DFT results

compound & space group & case & functional & remark & result \\
\hline
tellurantimony (antimony telluride) & - & carbon substitutional on antimony & r2SCAN+rVV10 & - & distance from the C atom to its nearest neighbour, Te (charge +1) 2.08 Å; displacement of the C atom from the lattice site (charge +1) 1.39 Å; distance from the C atom to its nearest neighbour, Te (charge 0) 2.09 Å; displacement of the C atom from the lattice site (charge 0) 1.41 Å; distance from the C atom to its nearest neighbour, Te (charge -1) 2.10 Å; displacement of the C atom from the lattice site (charge -1) 1.50 Å \\
alpha-tellurium dioxide & P41212, tetragonal & carbon substitutional on oxygen & HSE06 hybrid DFT & this charge state isn't settled & distance from the C atom to its nearest neighbour, Te (charge -2) 2.04 Å; displacement of the C atom from the lattice site (charge -2) 0.40 Å \\